Computed values

r²SCAN predicts that Ag1 Ni2 O4 Pd1 (C2/m) has an energy of formation of -0.8 eV per atom. r²SCAN+rVV10 predicts that Os1 S1 Si1 (Pmn2_1) has an energy of formation of -0.4 eV per atom.